First-principles data

Calculations on Li on In's site in bixbyite In2O3 (Ia-3) (in its lowest form at each charge) with DFT-HSE06 (remark: not checked against measurements) yield a relaxation volume of the defect with charge 0 of -2.8 Å³, a minimum dE_f/dε over defect orientations for biaxial tensile strain in the (001) plane, charge state 0 of -27 meV/%, a largest (most positive or least negative) strain derivative of the formation energy among defect orientations, (001) biaxial tension, q = 0 of 127 meV/%, a rate of change of the formation energy with uniaxial-stress tensile strain along [110], q = 0, lowest value over orientations of -9 meV/% and a maximum ∂E$_{form}$/∂ε over orientations, uniaxial tension along [110] with lateral relaxation, charge state 0 of 93 meV/%. With HSE06 ΔSCF on r²SCAN+rVV10 geometries, we obtain for a Ti atom (in C4H13N2OTi; bonded to 2 N and O, and to 2 O of the surface) of the adsorbed product of the step O-Ti(NMe2)3* + H2O → O-Ti(NMe2)2(OH)* + HNMe2 (earlier: Ti(NMe2)4 binds at O-H and loses NMe2 as HNMe2) on hydroxylated anatase TiO$_2$(001) at a terminal OH coverage of 4.7 nm⁻² (coverage 0.78 per nm²) (remark: its lab check passed, but had no case like this; the real surface's full reconstruction is left out; the product may have lower forms; less sure for a transition metal in a compound) an E$_B$(Ti 2p3/2) − E$_B$(substrate Ti 2p3/2) of -2.09 eV. Calculations on Mo-site Ir in amorphous Mo$_2$C (mean over sites) with DFT-r2SCAN (remark: not checked against measurements; a learned potential made the glass) yield a substitution energy relative to bulk Ir and bulk Mo of 0.19 eV. With r²SCAN-D4//PBE0-D3(BJ), we obtain for the gas-phase reaction PF3 + H2O → PF2(OH) + HF (remark: not checked against measurements; the barrier from the reactants' complex may be much higher) a single-step enthalpy of the transition state relative to separated reactants at 298 K of 121.8 kJ mol⁻¹. With r²SCAN+rVV10, we obtain for the reaction Ru(cymene)(chd) → Ru(cymene)* + chd* (Ru(cymene)(chd) = (1,3-cyclohexadiene)(p-cymene)ruthenium) at a full inhibitor layer of acetic acid (bound by AcOH → C2H3O2* + ½ H2; 7.6 per nm²), less one molecule per cell, on bare Ru(0001) (1.57 nm² cell) (remark: not checked against measurements; a surface atom is drawn up, over an unknown barrier; from a constrained structure, not a true saddle; its electronic state is in doubt) a transition-state energy referenced to the reactants at infinite separation of 6.77 eV, an activation barrier from the adsorbed state of 7.34 eV and a shift of the transition-state energy by the inhibitor, inhibited less uninhibited surface, each at its best site of 9.57 eV. With DFT-PBEsol, we obtain for an uncharged 180° domain wall in an NbOI2-type monolayer of NbOI2 (at +2% strain along the metal-oxygen chain axis with the other axis held, started between two pairs of chains, two walls per 4 cells) (remark: not checked against measurements; the wall may be at a saddle, and functionals differ widely) a domain wall formation energy (< 0 when stripe domains are lower in energy) of 0.09 meV/Å, a wall width (from the steepest gradient between rows) of 4.4 Å and a ratio of the peak polar displacement between domain walls to that of the monodomain layer of 1. With HSE06+D3(BJ)//r²SCAN+rVV10, we obtain for a single Cu adatom on a free monolayer of MoS2, with one top S in 16 missing (unreacted with the surface) (remark: the same calculation in r2SCAN+rVV10 missed its lab check) a binding energy relative to the free atom (positive = bound) of 3.29 eV. With ωB97M-V//ωB97X-D3(BJ), we obtain for the encounter complex of Co(CO)$_3$ and HCl en route to the oxidative-addition product CoHCl(CO)$_3$ in the gas phase (doublet) (remark: not checked against measurements) an enthalpy at 298 K with respect to the infinitely separated reactants of -10.8 kJ mol⁻¹. Calculations on I adlayer on the Si-terminated t-MoSi$_2$(112) surface (1.24 nm² cell) with rev-vdW-DF2 (remark: the surface itself rearranges) yield a work function of the adsorbate-covered surface at 5.6 per nm² of 5.22 eV, a q$_{Bader}$ per adsorbate (average, 5.6 nm⁻²) of -0.40 e, a work function of the adsorbate-covered surface at 6.5 per nm² of 5.12 eV, a q$_{Bader}$ per adsorbate (average, 6.5 nm⁻²) of -0.38 e, a work function of the adsorbate-covered surface at 7.3 per nm² of 4.92 eV and a q$_{Bader}$ per adsorbate (average, 7.3 nm⁻²) of -0.37 e. Calculations on the aqueous conversion of [VCl(OH)2(H2O)3] (octahedral, triplet) to [VCl(OH)2(H2O)2] (trigonal bipyramidal, triplet) (balanced by liquid water) with ωB97M-V/SMD//B3LYP-D4 with no outer waters (remark: not checked against measurements) yield a standard ΔG at 25 °C of 6.4 kJ mol⁻¹. Calculations on a C atom (in C6H17N3Si; bonded to 3 H and N; C-N 1.47 Å; one of 4 alike) of reacted SiH(NMe2)3 (split into C6H18N3Si (on W) and H (on W)) on bare W(110) (coverage 0.88 per nm²) with r²SCAN on r²SCAN+rVV10 geometries (remark: other products may be lower) yield a net Bader charge of the carbon atom in the ground state of 0.30 e, a net Bader charge of the core-ionized carbon atom, core-hole charge included of -0.80 e, a screening electrons gained by the adsorbate with the core hole (Bader count, which overstates charge transfer) of 0.56 and a peak-to-peak variation of the initial-state carbon 1s shift among like atoms of 0.18 eV. Calculations on an O atom (bonded to 1 In and 2 Ga at 1.82 to 2.04 Å) in a-InGaZnO$_4$ cooled at a rate of 270 × 10¹² K/s (defect-free, quenched sample 8) with LAK on r²SCAN geometries (remark: such values missed their lab check; a learned potential made the glass) yield a C_Q (e²qQ/h) of ¹⁷O of 4.37 MHz. With B2GP-PLYP-D3(BJ)//ωB97X-D3(BJ), we obtain for the gas-phase ion-pair formation e⁻ + BCl2(SMe) → BCl(SMe)⁺ + Cl⁻ + e⁻ (remark: not checked against measurements) a thermodynamic threshold (T = 0 K) of 8.30 eV. With PBEsol ΔSCF on r²SCAN geometries, we obtain for a germanium substitutional on silicon next to oxygen in an interstitial position (Ge$_{Si}$–O$_{i}$) in β-trisilicon tetranitride (charge 0, atom: O with 1 N at 1.51 Å and 1 Si at 1.82 Å, part of the defect) (remark: such values missed their lab check) an O 1s BE shift referenced to the oxygen-on-nitrogen defect with charge +1 of -2.49 eV. Calculations on the (210) surface of antipolar orthorhombic (Pbca) HfO2 (long axis a, with water at a chemical potential of -1.0 eV from a free molecule's energy at 0 K, lowest termination found) with r²SCAN+rVV10 (remark: not checked against measurements) yield a surface energy of 2.06 J/m² and a water coverage of 0 H2O per nm². With r²SCAN+rVV10, we obtain for N adatom on clean α-Al$_2$O$_3$(0001) (coverage 0.73 per nm²) an energy cost of deforming the surface to its adsorbed geometry of 0.82 eV, an adsorbate-surface interaction energy E$_{int}$ at the adsorbed geometry of -1.81 eV, a nonlocal dispersion component of E$_{ads}$ of -0.09 eV, a ΔE$_{ZPE}$ on adsorption of 0.08 eV and a highest harmonic wavenumber of the adsorbate of 867 1/cm.